Computed values

1. bare In0.5Ga0.5As(110), Ga atom (in C2H6Ga; bonded to 2 C, and to As of the surface) of reacted GaMe3 (split into C2H6Ga (on As) and CH3 (on Ga)), coverage 0.69 per nm²: PBEsol ΔSCF on r2SCAN+rVV10 geometries (remark: its lab check passed, but had no case like this; the alloy is an ordered stand-in; its calibration, in a metal, may not carry over; other products may be lower) core-level Ga 2p3/2 binding energy (from the vacuum level of the adsorbate-free surface, calibrated to one measured line) 1122.06 eV
2. clean GaN(10-10), surface Ga atom (bonded to 3 N, and to Cl of the adsorbate; 0.1 Å below the adsorbate-free surface's top heavy atom; Ga-N 1.82 to 1.94 Å, Ga-adsorbate Cl 2.31 Å; one of 2 alike) beside intact adsorbed Si2Cl6, surface concentration Γ = 1.01 nm⁻²: PBEsol ΔSCF on r2SCAN+rVV10 geometries (remark: its lab check passed, but had no case like this; partly dissociated, with a bond stretched by over 18%; its calibration, in a metal, may not carry over; at best metastable, as a reacted form is lower) core-level Ga 2p3/2 binding energy (from the vacuum level of the adsorbate-free surface, calibrated to one measured line) 1121.72 eV
3. clean β-Ga2O3(010) slab, surface Ga atom (bonded to 5 O; 1.7 Å below the adsorbate-free surface's top heavy atom) beside reacted SiCl4 (split into Cl2Si (on O) and 2 × Cl (on Ga)), surface concentration Γ = 0.73 nm⁻²: r2SCAN ΔSCF on r2SCAN+rVV10 geometries (remark: its lab check passed, but had no case like this; the surface is metastable, as it has a lower form; its calibration, in a metal, may not carry over; other products may be lower) core-level Ga 2p3/2 binding energy (from the vacuum level of the adsorbate-free surface, calibrated to one measured line) 1123.96 eV
4. OH-terminated amorphous InGaZnO4 (6.9 OH nm⁻²), Ga atom (bonded to 3 N, and to O of the surface) of intact adsorbed Ga(NMe2)3, surface concentration Γ = 0.86 nm⁻²: PBEsol ΔSCF on r2SCAN+rVV10 geometries (remark: its lab check passed, but had no case like this; one small patch, and a learned potential made the glass; the surface is metastable, as it has a lower form; its calibration, in a metal, may not carry over; a bond of the surface opens) core-level Ga 2p3/2 binding energy (from the vacuum level of the adsorbate-free surface, calibrated to one measured line) 1121.83 eV
5. adsorbate-free W(110), Ga atom (bonded to 3 C, and to 3 W of the surface) of intact adsorbed GaEt3, surface concentration Γ = 0.88 nm⁻²: PBEsol ΔSCF on r2SCAN+rVV10 geometries (remark: its lab check passed, but had no case like this; its calibration, in a metal, may not carry over; at best metastable, as a reacted form is lower) core-level Ga 2p3/2 binding energy (from the Fermi level, calibrated to one measured line) 1115.93 eV
6. clean Cu2O(111), Ga atom (in C2H6Ga; bonded to 2 C, and to 2 O of the surface) of reacted GaMe3 (split into C2H6Ga (on O) and CH3O (with O from the slab, with no bond to the surface)), surface concentration Γ = 0.81 nm⁻²: HSE06 ΔSCF on r2SCAN+rVV10 geometries (remark: its lab check passed, but had no case like this; another termination may be more stable; the surface is metastable, as it has a lower form; includes a rearrangement of the slab; its calibration, in a metal, may not carry over; other products may be lower) core-level Ga 2p3/2 binding energy (from the vacuum level of the adsorbate-free surface, calibrated to one measured line) 1122.02 eV